Relaxed structures from a DFT study of the gas-phase protolysis Sc(OH)2Cl + H2O → Sc(OH)3 + HCl

They can include metastable forms and fragments. Learned potentials proposed many of the starting structures.

A free molecule (1 Cl, 2 H, 2 O and 1 Sc atoms, singlet), relaxed in ωB97X-D3(BJ):
6
pbc="F F F"
Sc 0.363 -0.16 0.118
Cl 2.404 -1.049 0.79
O 0.323 1.428 -0.836
H 0.196 2.237 -1.331
O -1.212 -1.039 0.543
H -2.073 -1.417 0.716

The reactants' complex (1 Cl, 4 H, 3 O and 1 Sc atoms, singlet), relaxed in ωB97X-D3(BJ):
9
pbc="F F F"
Sc -0.2 -0.414 -0.359
Cl 1.691 -1.8 -0.698
O -0.31 1.159 -1.381
H -0.741 1.802 -1.942
O -1.77 -1.202 0.251
H -2.61 -1.599 0.473
O 0.96 0.543 1.295
H 1.18 1.459 1.069
H 1.799 0.051 1.292
